Calculations on BaMgNa2V2O8 (P-3, No. 147) with DFT (PBEsol) yield a formation energy of -2.60 eV per atom.
Calculations on GeP (R3m, No. 160) with DFT-LDA (remark: doubtful: it includes the strain energy of another functional's geometry) yield a formation energy of 0.02 eV per atom. When GeP (C2/m) is measured, the formation enthalpy is -0.11 eV/atom (298.15 K).
With MS0, we obtain for Sc2NiZn (P4/mmm, No. 123) a formation energy of -0.45 eV per atom.
With TM, we obtain for VAu5 (P4/mmm, No. 123) (remark: not the ground state; doubtful) a formation energy of 0.01 eV per atom.